Simulation summary

Within DFT-r2SCAN, the (10-11) surface of DyFe2Al (space group P-3m1) is found to have a surface energy σ of 1.62 J/m2.
the triclinic Ag2HgGeTe3S (001) surface (space group P1) was studied in DFT-r2SCAN (remark: may be polar), where its surface energy σ equals 0.28 J/m2.
Within DFT-r2SCAN, the monoclinic LiTi3O6 (201) surface (space group Cm) is found to have a surface energy σ of 0.83 J/m2.
Within DFT-r2SCAN, the orthorhombic Zr12Tl3Sn (012) surface (space group Pmmm) is found to have a surface energy σ of 1.73 J/m2.
The (0001) surface of Sc3MgAu4 (space group R-3m) was studied in DFT-r2SCAN, where its surface energy σ equals 1.17 J/m2.
The (20-21) surface of Ni3InSn2 (space group P6/mmm) (no spin) was studied in DFT-r2SCAN, where its surface energy σ equals 1.23 J/m2.
Within r2SCAN+rVV10, the tetragonal HgBeSe2 (110) surface (space group I-42d) is found to have a surface energy σ of 0.47 J/m2.
The (012) surface of SrNi2P4 (space group Fddd) (no spin) was studied in DFT-r2SCAN, where its surface energy σ equals 0.91 J/m2.
the tetragonal Li2MgF4 (100) surface (space group P4122) was studied in r2SCAN+rVV10, where its surface energy σ equals 0.74 J/m2.
Within r2SCAN+U, the rhombohedral ZnMnTi2O6 (10-14) surface (space group R3) is found to have a surface energy σ of 0.97 J/m2.
the monoclinic ScB3O6 (111) surface (space group C2) was studied in DFT-r2SCAN, where its surface energy σ equals 0.58 J/m2.
the α-ZrSi (210) surface (space group Pnma) was studied in DFT-r2SCAN, where its surface energy σ equals 1.57 J/m2.
The (110) surface of Cu2GaAlTe2S2 (space group C2) was studied in DFT-r2SCAN, where its surface energy σ equals 0.37 J/m2.
the orthorhombic Sc2TeS2 (012) surface (space group Fddd) was studied in DFT-r2SCAN, where its surface energy σ equals 0.49 J/m2.
Within DFT-r2SCAN, the tetragonal V2SiO5 (102) surface (space group I41/amd) (remark: may be polar) is found to have a surface energy σ of 1.66 J/m2.
The (100) surface of Mg2CdZnS4 (space group Pmn21) was studied in DFT-r2SCAN, where its surface energy σ equals 0.56 J/m2.